Calculated properties

Q: What does r2SCAN-D4//ωB97X-D3(BJ) give for dissociative electron capture by gaseous GeH2I to give GeH2⁻ and atomic iodine (remark: not checked against measurements)?
A: The thermodynamic energy threshold E_thr at 0 K is 0.80 eV.

Task: estimate the B2GP-PLYP-D3(BJ)//ωB97X-D3(BJ) result for ReO⁺ formation from gas-phase Re(O)H (e⁻ + Re(O)H → ReO⁺ + H + 2e⁻) (remark: not checked against measurements; a ground state's spin is unsure).
Answer: thermodynamic energy threshold E_thr at 0 K 12.02 eV

Q: What does CCSD(T)//ωB97X-D3(BJ) give for the gas-phase dissociative electron attachment e⁻ + EtCHO → CH3CHCHO⁻ + H (parent molecule: propanal) (remark: not checked against measurements)?
A: The thermodynamic energy threshold E_thr at 0 K is 2.25 eV.

Q: What does r2SCAN-D4//ωB97X-D3(BJ) give for the gas-phase DEA pathway of RuBr2(CO)2 with RuBr2(CO)⁻ as the ionic fragment and CO as the neutral fragment (remark: not checked against measurements)?
A: The thermodynamic energy threshold E_thr at 0 K is -1.18 eV.

Q: What does PBE0-D3(BJ)//ωB97X-D3(BJ) give for Ta⁻ formation from gaseous Ta(SH) by electron attachment with loss of neutral SH (remark: not checked against measurements; a ground state's spin is unsure; an atom's spin-orbit lowering may be too small)?
A: The thermodynamic energy threshold E_thr at 0 K is 3.27 eV.

Q: What does B2GP-PLYP-D3(BJ)//ωB97X-D3(BJ) give for the gas-phase dissociative electron attachment e⁻ + AlCpMe2 → AlCpMe + CH3⁻ (remark: not checked against measurements)?
A: The thermodynamic energy threshold E_thr at 0 K is 3.28 eV.

Q: What does ωB97M-V//ωB97X-D3(BJ) give for HfH2(SH)⁺ formation from gas-phase HfH3(SH) (e⁻ + HfH3(SH) → HfH2(SH)⁺ + H + 2e⁻) (remark: not checked against measurements)?
A: The thermodynamic energy threshold E_thr at 0 K is 10.50 eV.

Task: estimate the r2SCAN-D4//ωB97X-D3(BJ) result for the gas-phase dissociative electron attachment e⁻ + SH(OEt) → S(OEt)⁻ + H (remark: not checked against measurements).
Answer: thermodynamic energy threshold E_thr at 0 K 1.59 eV

Task: estimate the r2SCAN-D4//ωB97X-D3(BJ) result for the gas-phase ion-pair formation e⁻ + CuCl(SMe2) → CuCl⁻ + Me2S⁺ + e⁻ (remark: not checked against measurements).
Answer: thermodynamic energy threshold E_thr at 0 K 8.88 eV

Task: estimate the CCSD(T)//ωB97X-D3(BJ) result for the gas-phase dissociative electron attachment e⁻ + SiH3(dmae) → SiH2(dmae)⁻ + H (dmae: 2-dimethylaminoethoxo) (remark: not checked against measurements).
Answer: thermodynamic energy threshold E_thr at 0 K 2.67 eV

Task: estimate the CCSD(T)//ωB97X-D3(BJ) result for the polar dissociation of an isolated CH2ClI molecule to CH2Cl⁺ and I⁻ by electron impact (remark: not checked against measurements).
Answer: thermodynamic energy threshold E_thr at 0 K 7.83 eV

Task: estimate the r2SCAN-D4//ωB97X-D3(BJ) result for the gas-phase dissociative electron attachment e⁻ + ZnCpCl → ZnCp + Cl⁻ (remark: not checked against measurements).
Answer: thermodynamic energy threshold E_thr at 0 K 0.76 eV

Task: estimate the CCSD(T)//ωB97X-D3(BJ) result for the NiCl + O⁺ + 2e⁻ channel in the electron ionization of gas-phase NiOCl (remark: not checked against measurements; some of this molecule's thresholds have a large triples correction).
Answer: thermodynamic energy threshold E_thr at 0 K 17.33 eV

Q: What does ωB97M-V//ωB97X-D3(BJ) give for the gas-phase dissociative electron attachment e⁻ + Rh(CO)(PF3) → Rh(PF3)⁻ + CO (remark: not checked against measurements)?
A: The thermodynamic energy threshold E_thr at 0 K is 0.10 eV.

Q: What does CCSD(T)//ωB97X-D3(BJ) give for the gas-phase ion-pair formation e⁻ + NClBr → NBr⁺ + Cl⁻ + e⁻ (remark: not checked against measurements)?
A: The thermodynamic energy threshold E_thr at 0 K is 8.82 eV.

Task: estimate the r2SCAN-D4//ωB97X-D3(BJ) result for the gas-phase dissociative electron attachment e⁻ + InMe(nPr) → In(nPr)⁻ + CH3 (remark: not checked against measurements).
Answer: thermodynamic energy threshold E_thr at 0 K 0.77 eV

Q: What does CCSD(T)//ωB97X-D3(BJ) give for NCC⁺ formation from gas-phase C2N2 (e⁻ + C2N2 → NCC⁺ + N + 2e⁻) (parent molecule: cyanogen)?
A: The thermodynamic energy threshold E_thr at 0 K is 19.30 eV.

Q: What does PBE0-D3(BJ)//ωB97X-D3(BJ) give for the gas-phase dissociative ionization e⁻ + CoMe(CO)4 → CoMe(CO)3 + CO⁺ + 2 e⁻ (remark: not checked against measurements; a ground state's spin is unsure)?
A: The thermodynamic energy threshold E_thr at 0 K is 15.23 eV.

Task: estimate the r2SCAN-D4//ωB97X-D3(BJ) result for ion-pair production in the gas phase (e + Si(SiH3)2 → Si(SiH3)⁺ + SiH3⁻ + e) (remark: not checked against measurements).
Answer: thermodynamic energy threshold E_thr at 0 K 9.15 eV

Task: estimate the r2SCAN-D4//ωB97X-D3(BJ) result for the gas-phase ion-pair formation e⁻ + Zn(GeH3)Cl → Zn(GeH3)⁺ + Cl⁻ + e⁻ (remark: not checked against measurements).
Answer: thermodynamic energy threshold E_thr at 0 K 8.00 eV

Q: What does ωB97M-V//ωB97X-D3(BJ) give for the gas-phase dissociative ionization e⁻ + LaH(OMe)2 → La(OMe)2⁺ + H + 2 e⁻ (remark: not checked against measurements)?
A: The thermodynamic energy threshold E_thr at 0 K is 7.60 eV.

Q: What does ωB97M-V//ωB97X-D3(BJ) give for the gas-phase dissociative electron attachment e⁻ + GaMeCl2 → GaMeCl + Cl⁻ (remark: not checked against measurements)?
A: The thermodynamic energy threshold E_thr at 0 K is 0.79 eV.

Task: estimate the CCSD(T)//ωB97X-D3(BJ) result for the gas-phase ion-pair formation e⁻ + AsH2(SiMe3) → AsH2⁻ + SiMe3⁺ + e⁻ (remark: not checked against measurements).
Answer: thermodynamic energy threshold E_thr at 0 K 7.96 eV

Q: What does CCSD(T)//ωB97X-D3(BJ) give for the gas-phase DEA reaction SiCl3(NH2) + e⁻ → SiCl2(NH2) + Cl⁻ (remark: not checked against measurements)?
A: The thermodynamic energy threshold E_thr at 0 K is 1.24 eV.